1. LiNO3 (P6322, #182): r2SCAN meta-GGA bulk modulus 39 GPa; vs observed: LiNO3 (R-3c): bulk modulus = 40 GPa
2. chalcopyrite MgGeAs2: rev-vdW-DF2 formation energy -0.28 eV per atom
3. SrI2 (Pbca, #61): r2SCAN meta-GGA relative energy of the rutile form 11 meV per atom
4. BaCo2O4 (I41/a, #88): r2SCAN meta-GGA magnetic moment 0.00 μB per atom
5. cubic La2O3 (Ia-3): r2SCAN meta-GGA formation energy -3.68 eV per atom; vs observed: La2O3 (A-type hexagonal, P-3m1): formation enthalpy = -3.7181 eV/atom
6. La2Si2O7 (C2/m, #12): HSE06 hybrid DFT formation energy -3.31 eV per atom
7. Ba2Si5N8 (Pmn21), (100) surface: r2SCAN meta-GGA ionization energy 5.04 eV
8. Ir2MnGa (P4/mmm, #123): r2SCAN meta-GGA magnetic moment 0.00 μB per atom
9. UReO6 (P21): r²SCAN+rVV10 magnetic moment 0.00 μB per atom
10. Sn3O4 (C2/m, #12), scheme: MBD-FI, parts: layers: HSE06+MBD-FI (on r²SCAN+rVV10's structures) exfoliation energy in HSE06+MBD-FI 25.8 meV/Å²
11. Lu4FeVO10 (P1, #1): r²SCAN+U magnetic moment 0.00 μB per atom
12. Mn6GaSiC2 (Fm-3m, #225), double counting: fixed, bands: r2scan, kelvin: 600: r²SCAN+DMFT at 600 K with a fixed double counting, paramagnetic paramagnet's gap by DMFT 0.0 eV